DFT results

mercury gallium telluride (I-4) / DFT (PBE) / lowest zone-centre optic mode frequency (negative when imaginary) 40.59 1/cm
SbBN2 (P-6m2) / DFT (LDA) / lowest zone-centre optic mode frequency (negative when imaginary) -434.8 1/cm
β-indium(II) selenide (P6₃/mmc) / PET-OMat-S+D3(BJ) (machine-learned potential) / lowest zone-centre optic mode frequency (negative when imaginary) 17.53 1/cm
tantalum disulphide, freestanding sheet, +1.6% biaxial strain in its plane / DFT (PBE) / lowest zone-centre optic mode frequency (negative when imaginary) 210.8 1/cm
CdO (F-43m), -2% biaxial strain in the (110) plane / DFT (PBEsol) / lowest zone-centre optic mode frequency (negative when imaginary) 336.3 1/cm
defect chalcopyrite mercury selenogallate (I-4), -0.75% uniaxial strain along [001] / DFT (PBEsol) / lowest zone-centre optic mode frequency (negative when imaginary) 49.53 1/cm
Ga2TeSe (P-6m2) / PET-OMat-S+D3(BJ) (machine-learned potential) / lowest zone-centre optic mode frequency (negative when imaginary) 18.73 1/cm
AlB₃N₂P₂ (Pmm2) / GFN1-xTB (tight binding) / lowest zone-centre optic mode frequency (negative when imaginary) -250.8 1/cm
Ni₂PtFe (Pmma) / EAM (force field) / lowest zone-centre optic mode frequency (negative when imaginary) 80.13 1/cm
ZnO (P42/mnm) / DFT (PBEsol) / lowest zone-centre optic mode frequency (negative when imaginary) 37.88 1/cm
Au₄OS (P-43m) / DFT (PBEsol) / lowest zone-centre optic mode frequency (negative when imaginary) 33.42 1/cm
indium oxide chloride, freestanding sheet / DFT (PBE) / lowest zone-centre optic mode frequency (negative when imaginary) 67.72 1/cm
ordered ZrS₁.₅Se₀.₅ (P3m1) / DFT (LDA) / lowest zone-centre optic mode frequency (negative when imaginary) 31.94 1/cm
ordered Hg₀.₅Zn₀.₅Te (R3m), +2.4% biaxial strain in the (0001) plane / Stillinger-Weber (force field) / lowest zone-centre optic mode frequency (negative when imaginary) 43.85 1/cm
Ni6MoSi6 (P6/mmm), +1.2% biaxial strain in the (0001) plane / MACE-MPA-0 (machine-learned potential) / lowest zone-centre optic mode frequency (negative when imaginary) -61.23 1/cm
Zr₂CN (P4/mmm) / vdW-DF-cx / lowest zone-centre optic mode frequency (negative when imaginary) 218.6 1/cm
delta-SnAu (P6₃/mmc), -1% uniaxial strain along [11-20] / DFT (r2SCAN) / lowest zone-centre optic mode frequency (negative when imaginary) 48.99 1/cm
ordered Ta₀.₅Nb₀.₅C (P4/mmm), -0.75% uniaxial strain along [110] / DFT (PBEsol) / lowest zone-centre optic mode frequency (negative when imaginary) 179.5 1/cm
In₃NPAs (Imm2) / DFT (PBEsol) / lowest zone-centre optic mode frequency (negative when imaginary) 45.39 1/cm
Al₆MoTi (Cmmm) / PET-MAD-S 1.6 (machine-learned potential) / lowest zone-centre optic mode frequency (negative when imaginary) 148.6 1/cm
Al2InGa3N3Sb3 (P31m) / MACE-MPA-0 (machine-learned potential) / lowest zone-centre optic mode frequency (negative when imaginary) -38.80 1/cm
B2 nickel monoaluminide (Pm-3m), +0.5% biaxial strain in the (001) plane / DFT (PBE) / lowest zone-centre optic mode frequency (negative when imaginary) 288.0 1/cm
orthorhombic indium(II) sulfide (Pnnm), +4.5% shear strain between [100] and [001] / DFT (PBEsol) / lowest zone-centre optic mode frequency (negative when imaginary) 39.41 1/cm
rock-salt tin monophosphide, -1.5% uniaxial strain along [001] / vdW-DF2 / lowest zone-centre optic mode frequency (negative when imaginary) -80.38 1/cm